{"compound": "monoclinic HfO2", "system": "complex of a Ta dopant on a Hf site and a C dopant on an O site (Ta_Hf–C_O), minimum-energy configuration at every charge state", "method": "HSE06", "remark": "not checked against measurements", "relaxation volume ΔV_rel of the -2 charge state, Fermi energy at the valence band edge [Å^3]": 5.3, "charge-state -2 relaxation volume, Fermi level pinned to the conduction band edge [Å^3]": 5.2}
{"compound": "wurtzite ZnO", "space_group": "P63mc", "system": "complex of a Zn vacancy defect and a Sc dopant on a Zn site (Vac_Zn–Sc_Zn), minimum-energy geometry along the jump path", "method": "HSE06", "remark": "a rival form or path lies close; not checked against measurements", "relaxation volume ΔV_rel of the -1 charge state, Fermi energy at the valence band edge [Å^3]": 3.2, "charge-state -1 relaxation volume, Fermi level pinned to the conduction band edge [Å^3]": 0.6}
{"compound": "rutile GeO2", "space_group": "P42/mnm", "system": "Rh dopant on a Ge site (Rh_Ge), minimum-energy configuration at every charge state", "method": "r2SCAN", "remark": "not checked against measurements", "relaxation volume of the defect with charge 0 [Å^3]": 3.7}
{"compound": "diamond cubic Si", "space_group": "Fd-3m", "system": "complex of the N interstitial and a substitutional Sb dopant (N_i–Sb_Si), minimum-energy configuration at every charge state", "method": "r2SCAN", "relaxation volume of the defect with charge 0 [Å^3]": 19.0, "lower bound over defect orientations of the formation energy change per unit tensile biaxial strain in the (001) plane, defect charge 0 [meV/%]": -174, "maximum dE_f/dε over defect orientations for biaxial tensile strain in the (001) plane, charge state 0 [meV/%]": -89, "dE_f/dε for uniaxial stress ∥ [110] (ε > 0 in tension, q = 0, min. over orientations) [meV/%]": -120, "strain derivative of the defect formation energy for uniaxial stress along [110] (tensile strain positive), charge state 0, maximum over defect orientations [meV/%]": -16}
{"compound": "theta-Al2O3", "space_group": "C2/m", "system": "complex of a Mg dopant on an Al site and a Hf dopant on an Al site (Mg_Al–Hf_Al), minimum-energy configuration at every charge state", "method": "HSEsol", "remark": "not checked against measurements", "relaxation volume ΔV_rel of the +1 charge state, Fermi energy at the valence band edge [Å^3]": 16.4, "charge-state +1 relaxation volume, Fermi level pinned to the conduction band edge [Å^3]": 23.6}
{"compound": "zinc-blende GaAs", "space_group": "F-43m", "system": "interstitial Br, in the lowest form on its migration path", "method": "PBEsol", "remark": "the same calculation in r2SCAN missed its lab check", "relaxation volume ΔV_rel of the +1 charge state, Fermi energy at the valence band edge [Å^3]": 29.8, "charge-state +1 relaxation volume, Fermi level pinned to the conduction band edge [Å^3]": 46.9}
{"compound": "quartz (SiO2)", "space_group": "P3221", "system": "complex of a C dopant on a Si site and an Al dopant on a Si site (C_Si–Al_Si), minimum-energy configuration at every charge state", "method": "HSE06", "remark": "not checked against measurements", "relaxation volume of the defect with charge 0 [Å^3]": 0.1}
{"compound": "B1 MgO", "system": "Ni dopant on a Mg site (Ni_Mg), minimum-energy configuration at every charge state", "method": "DD-r²SCAN", "remark": "not checked against measurements", "relaxation volume of the defect with charge 0 [Å^3]": -0.3}